At the ωB97X-D3(BJ) level, gaseous Te(SiH3)Cl (name: chloro(silyl)tellurium) shows a Hirshfeld charge on Te of 0.09 e, a net Hirshfeld charge of the SiH3 fragment of 0.06 e and a Hirshfeld charge on Cl of -0.14 e.

At the ωB97X-D3(BJ) level, gaseous Te(OH)2⁺ (doublet, cation of: dihydroxotellurium) shows a Hirshfeld charge on Te of 0.95 e, a minimum Hirshfeld charge of any OH ligand of 0.01 e, a maximum Hirshfeld charge among the hydroxo ligands of 0.03 e, an unpaired spin population on tellurium from Hirshfeld analysis of 0.76, a min. Hirshfeld spin pop. per OH ligand of 0.12 and a maximum Hirshfeld spin population on a single hydroxo ligand of 0.13.

According to ωB97X-D3(BJ), gaseous TeH(NCO)⁺ (doublet, cation of: hydrido(isocyanato)tellurium) has a Hirshfeld charge on Te of 0.83 e, a Hirshfeld charge on H of 0.09 e, a Hirshfeld charge on the isocyanato ligand of 0.08 e, an unpaired spin population on tellurium from Hirshfeld analysis of 0.77, an unpaired spin population on hydrogen from Hirshfeld analysis of 0.01 and a Hirshfeld spin population on the isocyanato ligand of 0.23.

According to ωB97X-D3(BJ), gaseous Te(vinyl)⁻ (singlet, anion of: vinyltellurium) has a Hirshfeld charge on Te of -0.65 e and a Hirshfeld charge of the vinyl ligand of -0.35 e.

At the ωB97X-D3(BJ) level, gaseous TeH(OSiMe3)⁺ (doublet, cation of: hydrido(trimethylsiloxo)tellurium) shows a Hirshfeld charge on Te of 0.79 e, a Hirshfeld partial charge on the terminal hydrogen bound to the central tellurium of 0.06 e, a Hirshfeld charge on the trimethylsiloxo ligand of 0.15 e, an unpaired spin population on tellurium from Hirshfeld analysis of 0.77, a Hirshfeld spin population on the terminal H atom bonded to the central Te of 0.01 and a Hirshfeld spin population on the trimethylsiloxo ligand of 0.22.

According to ωB97X-D3(BJ), gaseous Te(SiH3)Cl⁺ (doublet, cation of: chloro(silyl)tellurium) has a Hirshfeld charge on Te of 0.60 e, a net Hirshfeld charge of the SiH3 fragment of 0.33 e, a Hirshfeld charge on Cl of 0.07 e, an unpaired spin population on tellurium from Hirshfeld analysis of 0.81, a net spin on the silyl (SiH₃) ligand in the Hirshfeld scheme of 0.05 and an unpaired spin population on chlorine from Hirshfeld analysis of 0.14.

At the ωB97X-D3(BJ) level, gaseous Te(SiMe3)Cl⁺ (doublet, cation of: chloro(trimethylsilyl)tellurium) shows a Hirshfeld charge on Te of 0.54 e, a Hirshfeld charge on the trimethylsilyl ligand of 0.43 e, a Hirshfeld charge on Cl of 0.04 e, an unpaired spin population on tellurium from Hirshfeld analysis of 0.82, a Hirshfeld spin population on the trimethylsilyl ligand of 0.05 and an unpaired spin population on chlorine from Hirshfeld analysis of 0.13.

At the ωB97X-D3(BJ) level, gaseous Te(OH)(OMe)⁻ (doublet, anion of: hydroxo(methoxo)tellurium) shows a Hirshfeld charge on Te of -0.12 e, a Hirshfeld partial charge of the OH fragment of -0.39 e, a Hirshfeld fragment charge of CH3O of -0.48 e, an unpaired spin population on tellurium from Hirshfeld analysis of 0.78, a sum of Hirshfeld spin populations on O and H of the hydroxo ligand of 0.10 and a Hirshfeld spin on the OMe ligand of 0.12.

According to ωB97X-D3(BJ), gaseous TeI⁻ (singlet, anion of: tellurium monoiodide) has a Hirshfeld charge on Te of -0.65 e and a Hirshfeld charge on I of -0.35 e.

According to ωB97X-D3(BJ), gaseous TeCl(SH) (name: chloro(sulfanyl)tellurium) has a Hirshfeld charge on Te of 0.19 e, a Hirshfeld charge on Cl of -0.17 e and a Hirshfeld (stockholder) charge of the sulphanyl (SH) ligand of -0.03 e.